Simulation summary

rev-vdW-DF2 gives Li2 Se3 Th1 (space group R3, No. 146) a calculated bandgap energy of 2.58 eV.
PBE gives Ga1 Mn4 Ni4 Pt1 (space group R-3m, No. 166) a PBE magnetocrystalline anisotropy field of -2.9 T, a PBE magnetic hardness parameter of 0.00, a PBE upper limit on (BH)_max of 0 kJ/m³ and a magnetic polarisation J (μ_0M) from DFT-PBE of 1.57 T.
r2SCAN+rVV10 gives Na2SBr6 (space group R-3) an enthalpy of formation of -0.75 eV per atom.
r2SCAN+rVV10 gives CsLaCuTe3 (space group C2/m) a calculated min. direct gap of 0.56 eV.